Calculated properties

According to r²SCAN+rVV10, an N atom (in C10H31N5Ta; bonded to 2 C and Ta; one of 3 alike) of reacted Ta(NMe2)5 (turned into C10H31N5Ta (with H from the slab, on Ga and O)) on a-InGaZnO₄ (6.9 OH/nm²) (at a coverage of 0.86/nm²) (remark: one small patch, and a learned potential made the glass; the surface is metastable, as it has a lower form; other products may be lower) has a minimum bond distance r_min(N–C) of 1.45 Å, a distance from N to its farthest bonded C neighbor of 1.46 Å, a bonded N–Ta distance of 2.01 Å and a vertical position with respect to the top non-H surface atom prior to adsorption of 2.3 Å.

At the r²SCAN+rVV10 level, the reaction O-SiMe3* + NH3 → O-H* + SiMe3(NH2) (inhibitor's displacement; following O-H* + SiMe3(NMe2) → O-SiMe3* + HNMe2; the grafted Si is bonded to one O of the surface) on hydroxylated α-cristobalite SiO₂(101) with 4.9 single silanols per nm² (1.63 nm² surface cell) shows a d(H–O) at the TS (bond formed) of 2.19 Å, a d(Si–N) at the TS (bond formed) of 1.90 Å, a R(Si-O) in the transition-state geometry, bond broken of 2.27 Å, a R(H-N) in the transition-state geometry, bond broken of 1.02 Å and a lower bound on the imaginary frequency of the transition state of 82 1/cm.